{"formula": "aniline adsorbed on bare diamond(100), with symmetric dimers (2×1)", "case": "molecular adsorbate, areal density 0.99 nm⁻²", "xc": "r²SCAN+rVV10", "minimum C_ads–C_surf bond length [angstrom]": 1.54, "largest adsorption-induced change in C-C bond length [angstrom]": 0.180, "largest change in C-N bond length on adsorption [angstrom]": -0.010, "largest change in C-H bond length on adsorption [angstrom]": 0.010}